First-principles data

The (010) face of MgYRh (space group Pnma) (8.1 Å film) was studied in TM (remark: doubtful), where its DOS within ~0.2 eV of E_F equals 0.573 states/eV per atom.
Within DFT-PBEsol, VTa₂NbC₄ (space group R3̄m) is found to have a DOS within ~0.2 eV of E_F of 0.379 states/eV per atom, an isotropic shear modulus μ (Hill approximation) of 223.0 GPa, a Young's modulus E in the Hill approximation of 545.5 GPa, an elastic stiffness coefficient c11 of 612.7 GPa, an elastic stiffness coefficient c12 of 174.9 GPa and an elastic stiffness coefficient c13 of 201.2 GPa.
Within vdW-DF3-opt2, the (11-20) surface of BaSc2S3 (space group P-3m1) (9.5 Å film) is found to have a DOS within ~0.2 eV of E_F of 0.616 states/eV per atom.
Within r2SCAN+rVV10, the (110) face of Ir₄Ni₅ (space group I4/mmm) (11.0 Å film) is found to have a DOS within ~0.2 eV of E_F of 1.560 states/eV per atom.
Pd₃Ni (space group I4/mmm) was studied in DFT-PBEsol, where its DOS within ~0.2 eV of E_F equals 1.646 states/eV per atom, its average Fermi velocity equals 2.653 10⁵ m/s, its spin polarisation in the vicinity of the Fermi level equals -60.95 %, its isotropic shear modulus μ (Hill approximation) equals 67.88 GPa, its Young's modulus E in the Hill approximation equals 183.4 GPa and its elastic stiffness coefficient c11 equals 252.6 GPa.
Within DFT-PBEsol, the (100) face of BaZnGe₃ (space group I4mm) (7.1 Å film) (remark: doubtful) is found to have a DOS within ~0.2 eV of E_F of 0.296 states/eV per atom.
The (11-20) surface of Ir2Cu3Al3 (space group P3m1) (10.4 Å film) was studied in DFT-HSE06, where its DOS within ~0.2 eV of E_F equals 0.323 states/eV per atom.
The (112̄0) face of Ti₂WMoC₄ (space group R3m) (6.1 Å film) was studied in DFT (LDA), where its DOS within ~0.2 eV of E_F equals 0.438 states/eV per atom.
Within DFT (LDA), a (001) film of ScGe (about 10 Å thick, with Y for the outermost Sc) is found to have a DOS within ~0.2 eV of E_F of 0.707 states/eV per atom.
The (112̄0) face of Y₂GaTe (space group R3̄m) (10.1 Å film) was studied in DFT-r2SCAN, where its DOS within ~0.2 eV of E_F equals 0.593 states/eV per atom.
The (110) surface of MgHf2Ir3 (space group P4/mmm) (4.4 Å film) was studied in DFT-HSE06, where its DOS within ~0.2 eV of E_F equals 0.467 states/eV per atom.
Within DFT-r2SCAN, the (010) face of Ca₂Ni (space group Pnma) (5.9 Å film) (remark: doubtful) is found to have a DOS within ~0.2 eV of E_F of 0.557 states/eV per atom.
Within DFT-r2SCAN, the (110) face of Fe₄CoPd₂Ni (space group P4mm) (9.4 Å film) is found to have a DOS within ~0.2 eV of E_F of 0.614 states/eV per atom, a spin polarisation in the vicinity of the Fermi level of -67.25 % and a largest local magnetic moment (spin contribution) of 3.372 μB.
The (0001) face of PdCu₃Ga₃ (space group P6₃/m) (6.3 Å film) was studied in DFT-r2SCAN, where its DOS within ~0.2 eV of E_F equals 0.448 states/eV per atom.
Within DFT-r2SCAN, the (010) surface of Ti4Mo (space group P21/m) (4.4 Å film) is found to have a DOS within ~0.2 eV of E_F of 1.180 states/eV per atom.
Within DFT (LDA), the (001) face of beta-BiFeO₃ (space group Pnma) (5.4 Å film) (remark: not the ground state) is found to have a DOS within ~0.2 eV of E_F of 0.502 states/eV per atom, a spin polarisation in the vicinity of the Fermi level of -77.47 % and a largest local magnetic moment (spin contribution) of 3.157 μB.
Within DFT-r2SCAN, the (110) face of Zr₅Zn (space group P4/mmm) (6.7 Å film) is found to have a DOS within ~0.2 eV of E_F of 1.359 states/eV per atom.
The (110) face of Sc₂NiAg (space group P4/mmm) (4.5 Å film) was studied in DFT (LDA), where its DOS within ~0.2 eV of E_F equals 0.977 states/eV per atom.
Within HSEsol, La₈Zn (space group I4/mmm) is found to have a DOS within ~0.2 eV of E_F of 1.158 states/eV per atom.
Within MGGAC, the (010) face of PtNi₅Al₆ (space group Cmmm) (18.5 Å film) is found to have a DOS within ~0.2 eV of E_F of 0.427 states/eV per atom.
The (100) surface of D022 VPt3 (space group I4/mmm) (5.8 Å film) was studied in DFT-PBEsol, where its DOS within ~0.2 eV of E_F equals 1.138 states/eV per atom, its spin polarisation in the vicinity of the Fermi level equals 36.75 % and its largest local magnetic moment (spin contribution) equals 1.542 μB.
The (101) face of HfZr₂Ga₂ (space group P4/mbm) (11.5 Å film) was studied in r2SCAN+rVV10, where its DOS within ~0.2 eV of E_F equals 0.926 states/eV per atom.
Within r2SCAN+SOC, the (100) face of SrCa₂Zn₂ (space group Cmmm) (4.4 Å film) is found to have a DOS within ~0.2 eV of E_F of 0.847 states/eV per atom.
Within rev-vdW-DF2, a 2D sheet of TiBi (space group P4/nmm) (2 layers) is found to have a DOS within ~0.2 eV of E_F of 0.818 states/eV per atom.